Simulation summary

Calculations on a Zr atom (bonded to 7 O at 1.97 to 2.67 Å; 2.6 Å from the defect's centre; 1.2 Å into the orthorhombic Hf0.5Zr0.5O2 from the interface) at interstitial H (charge +1; 0.4 Å into the orthorhombic Hf0.5Zr0.5O2 from the interface) in a stack of (100)-oriented orthorhombic Hf<sub>0.5</sub>Zr<sub>0.5</sub>O<sub>2</sub> on amorphous SiO<sub>2</sub> with PBEsol ΔSCF on HSE06 geometries (remark: atoms' shifts narrowly missed their lab check; one small model of the interface; the alloy is an ordered stand-in) yield a Zr 3d core-level shift (CLS) referenced to the same atom in the defect-free cell of 0.40 eV, a Zr 3d core-level shift in the initial-state approximation, with respect to the same atom in the absence of the defect of 0.40 eV and a screening part of the defect-induced Zr 3d core-level shift (same atom, with vs. without the defect) of 0.00 eV.
With PBEsol ΔSCF on r²SCAN geometries, we obtain for the complex formed by a chlorine substitutional on oxygen and an oxygen-site vacancy in monoclinic ZrO<sub>2</sub> (charge +3, on the O site with 3 Zr at 2.05 to 2.16 Å, atom: Zr with 5 O at 2.00 to 2.18 Å and 1 Cl at 2.51 Å, 2.4 Å from the defect) (remark: such values missed their lab check, which had only other elements) a ΔE<sub>B</sub>(Zr 3d) relative to the perfect crystal of 0.68 eV.